Calculated properties

YScNb$_{2}$O$_{8}$ (I$\bar{4}$) / HSE (remark: doubtful: it includes the strain energy of another functional's geometry) / mixing energy relative to YNbO$_{4}$ and ScNbO$_{4}$ in the I41/a structure 13.30 meV atom⁻¹